Simulation summary

amorphous Al2O3 with 7.2 OH/nm², HfCl4 adsorbed on a full inhibitor layer of bis(dimethylamino)dimethylsilane (bound by SiMe2(NMe2)2 + H* → SiC4H12N* + C2H7N; 1.8 per nm²), cell footprint 1.11 nm²; transition-state theory on HSE06-D3(BJ)//r²SCAN+rVV10 (remark: not checked against measurements; one patch of a glass that a learned potential made; the slab has a lower form; with estimated vibrations); Arrhenius activation energy Ea,des for desorption of the intact molecule, T = 250 °C 1.52 eV; log10 of the rate coefficient for molecular desorption in s⁻¹ at 150 °C 0.6; log10 of the rate coefficient for molecular desorption in s⁻¹ at 250 °C 4.1; log10 of the rate coefficient for molecular desorption in s⁻¹ at 350 °C 6.4
W(110) (clean surface), MoO2Cl2 adsorbed on a full inhibitor layer of trimethoxy(propyl)silane (bound by Si(nPr)(OMe)3 → SiC5H13O2* + CH2O* + ½ H2; 2.0 per nm²), cell footprint 1.48 nm²; transition-state theory on r²SCAN+rVV10 (remark: not checked against measurements; the adsorbed precursor is ionized, so this holds only at about one per cell; the reference layer relaxed to a lower form; with estimated vibrations); Arrhenius activation energy Ea,des for desorption of the intact molecule, T = 400 °C 1.09 eV; log10 of the attempt frequency for molecular desorption in s⁻¹ at 400 °C 16.4; log10 of the rate coefficient for molecular desorption in s⁻¹ at 250 °C 5.9; log10 of the rate coefficient for molecular desorption in s⁻¹ at 400 °C 8.2; log10 of the rate coefficient for molecular desorption in s⁻¹ at 550 °C 9.7
amorphous SiO2 with 4.1 OH/nm², (3-aminopropyl)triethoxysilane adsorbed, cell footprint 1.45 nm²; transition-state theory on r²SCAN+rVV10 (remark: not checked against measurements; one patch of a glass that a learned potential made; the slab has a lower form); Arrhenius activation energy Ea,des for desorption of the intact molecule, T = 250 °C 1.65 eV; log10 of the attempt frequency for molecular desorption in s⁻¹ at 250 °C 21.6; log10 of the rate coefficient for molecular desorption in s⁻¹ at 150 °C 1.9; log10 of the rate coefficient for molecular desorption in s⁻¹ at 250 °C 5.7; log10 of the rate coefficient for molecular desorption in s⁻¹ at 350 °C 8.2; log10 of the rate coefficient for molecular desorption in s⁻¹ at 450 °C 10.0
Ru(0001) (clean surface), Hf(NO3)4 adsorbed on a full inhibitor layer of aniline (bound by aniline → C6H6N* + ½ H2; 1.9 per nm²), cell footprint 1.57 nm²; transition-state theory on r²SCAN+rVV10 (remark: not checked against measurements; with estimated vibrations); Arrhenius activation energy Ea,des for desorption of the intact molecule, T = 250 °C 3.63 eV; log10 of the attempt frequency for molecular desorption in s⁻¹ at 250 °C 18.8; log10 of the rate coefficient for molecular desorption in s⁻¹ at 150 °C -24.5; log10 of the rate coefficient for molecular desorption in s⁻¹ at 250 °C -16.2; log10 of the rate coefficient for molecular desorption in s⁻¹ at 350 °C -10.6
amorphous Si3N4 with 4.3×10¹⁴ cm⁻² NH2 and 4.3×10¹⁴ cm⁻² NH, tetrakis(dimethylamido)hafnium adsorbed on a full inhibitor layer of hexafluoroacetylacetone (enol) (bound by Hhfac + NH2* → C5HO2F6* + NH3; 1.7 per nm²), less one molecule per cell,, cell footprint 1.16 nm²; transition-state theory on optB88-vdW//r²SCAN+rVV10 (remark: not checked against measurements; one patch of a glass that a learned potential made; the slab has a lower form; with estimated vibrations); Arrhenius activation energy Ea,des for desorption of the intact molecule, T = 250 °C 1.21 eV; log10 of the rate coefficient for molecular desorption in s⁻¹ at 150 °C 4.7; log10 of the rate coefficient for molecular desorption in s⁻¹ at 250 °C 7.5; log10 of the rate coefficient for molecular desorption in s⁻¹ at 350 °C 9.3
bare Cu(111), trihydrido(trimethylamine)aluminium adsorbed, 0.88 nm² cell; transition-state theory on optB88-vdW//r²SCAN+rVV10 (remark: not checked against measurements); Arrhenius activation energy Ea,des for desorption of the intact molecule, T = 250 °C 1.34 eV; log10 of the rate coefficient for molecular desorption in s⁻¹ at 150 °C 1.0; log10 of the rate coefficient for molecular desorption in s⁻¹ at 250 °C 4.1; log10 of the rate coefficient for molecular desorption in s⁻¹ at 350 °C 6.2; log10 of the rate coefficient for molecular desorption in s⁻¹ at 450 °C 7.6
TiN(100) (clean surface), MoCl5 adsorbed on a full inhibitor layer of butyltrihydroxysilane (bound by Si(nBu)(OH)3 → SiC4H11O3* + ½ H2; 5.6 per nm²), less one molecule per cell,, cell footprint 1.78 nm²; transition-state theory on optB88-vdW//r²SCAN+rVV10 (remark: not checked against measurements; the adsorbed precursor is ionized, so this holds only at about one per cell; with estimated vibrations); Arrhenius activation energy Ea,des for desorption of the intact molecule, T = 400 °C 1.37 eV; log10 of the rate coefficient for molecular desorption in s⁻¹ at 250 °C 3.6; log10 of the rate coefficient for molecular desorption in s⁻¹ at 400 °C 6.6; log10 of the rate coefficient for molecular desorption in s⁻¹ at 550 °C 8.4
Mo(110) (clean surface), MoO2Cl2 adsorbed on a full inhibitor layer of 2,2,6,6-tetramethyl-3,5-heptanedione (enol) (bound by Hthd → C11H19O2* + ½ H2; 1.3 per nm²), less one molecule per cell,, cell footprint 1.54 nm²; transition-state theory on r²SCAN+rVV10 (remark: not checked against measurements; with estimated vibrations); Arrhenius activation energy Ea,des for desorption of the intact molecule, T = 400 °C 4.85 eV; log10 of the attempt frequency for molecular desorption in s⁻¹ at 400 °C 18.2; log10 of the rate coefficient for molecular desorption in s⁻¹ at 250 °C -28.5; log10 of the rate coefficient for molecular desorption in s⁻¹ at 400 °C -18.1; log10 of the rate coefficient for molecular desorption in s⁻¹ at 550 °C -11.5
bare C54-TiSi2(001), tetrakis(tert-butoxo)hafnium adsorbed, 1.57 nm² cell; transition-state theory on optB88-vdW//r²SCAN+rVV10 (remark: not checked against measurements; the slab has a lower form); Arrhenius activation energy Ea,des for desorption of the intact molecule, T = 250 °C 3.48 eV; log10 of the rate coefficient for molecular desorption in s⁻¹ at 150 °C -16.9; log10 of the rate coefficient for molecular desorption in s⁻¹ at 250 °C -9.0; log10 of the rate coefficient for molecular desorption in s⁻¹ at 350 °C -3.6; log10 of the rate coefficient for molecular desorption in s⁻¹ at 450 °C 0.2
amorphous HfO2 with 6.7 OH/nm², bis(ethylcyclopentadienyl)ruthenium adsorbed on a full inhibitor layer of trimethoxy(propyl)silane (bound by Si(nPr)(OMe)3 + H* → SiC5H13O2* + CH4O; 2.5 per nm²), less one molecule per cell,, cell footprint 1.19 nm²; transition-state theory on HSE06-D3(BJ)//r²SCAN+rVV10 (remark: not checked against measurements; one patch of a glass that a learned potential made; with estimated vibrations); Arrhenius activation energy Ea,des for desorption of the intact molecule, T = 250 °C 1.01 eV; log10 of the rate coefficient for molecular desorption in s⁻¹ at 150 °C 6.2; log10 of the rate coefficient for molecular desorption in s⁻¹ at 250 °C 8.5; log10 of the rate coefficient for molecular desorption in s⁻¹ at 350 °C 10.0
OH-covered Cu2O(100) (5.6 bridging OH per nm²), a model for native Cu oxide, H2O adsorbed on a full inhibitor layer of aniline (bound by aniline + OH* → C6H6N* + H2O; 4.2 per nm²), cell footprint 1.43 nm²; transition-state theory on r²SCAN+rVV10 (remark: this method missed its lab check on layers' densities and losses); Arrhenius activation energy Ea,des for desorption of the intact molecule, T = 250 °C 0.33 eV; log10 of the attempt frequency for molecular desorption in s⁻¹ at 250 °C 15.9; log10 of the rate coefficient for molecular desorption in s⁻¹ at 150 °C 11.9; log10 of the rate coefficient for molecular desorption in s⁻¹ at 250 °C 12.7